Calculated properties

Compound & Space group & Case & Method & Remark & Result \\
\hline
tetragonal Ta$_3$Cr$_2$ & No. 139 & biaxial ε$_∥$ = +1.2%, (001) plane & PBEsol+DMFT & - & long-time d-shell moment in the paramagnet (maximum over sites) 0.335 μB; largest instantaneous d-shell magnetic moment 1.903 μB; quasiparticle mass enhancement factor m*/m$_b$ 1.220 \\
orthorhombic Na$_2$FeC$_5$N$_6$H$_4$O$_3$ & No. 58 & biaxial ε$_∥$ = -1%, (001) plane & PBEsol & doubtful & orientationally averaged effective hole mass (harmonic average) 5.354 m_0 \\
orthorhombic BaCaMg$_4$As$_4$ & No. 65 & - & PBEsol & - & strong-absorption onset (α = 10 μm⁻¹) 1.689 eV; R(589 nm) 44.39 %; n at 589 nm 4.377; optical constant k at λ = 589 nm 1.603; n at 193 nm 0.954; optical constant k at λ = 193 nm 2.151 \\
rhombohedral Ge$_5$Si$_2$C$_7$ & No. 160 & - & r²SCAN+rVV10 & - & N(E) within ~0.4 eV of E$_F$ 0.162 states/eV per atom \\
rhombohedral Cd$_3$Zn$_2$Se$_2$Te$_3$ & No. 160 & +4.5% shear, axes [1-100] and [0001] & MACE-MPA-0+D3(BJ) (machine-learned potential) & - & energy difference ΔE with respect to the unstrained lattice 2.177 meV per atom; shear stress 0.510 GPa \\
MgIrNiIn & F-43m & - & PET-OMat-S (machine-learned potential) & without LO-TO splitting & highest Γ-point phonon frequency 280 cm^-1 \\
monoclinic Cs$_2$CaMn$_2$Te$_4$ & No. 12 & at the lattice parameters of Cs$_2$CaCd$_2$Te$_4$ & PBEsol & - & calculated bandgap 0.36 eV \\
hexagonal close-packed Pd & - & - & PBEsol & - & N(E) within ~0.2 eV of E$_F$ 2.427 states/eV per atom; Fermi velocity averaged over the Fermi surface 2.492 10⁵ m/s \\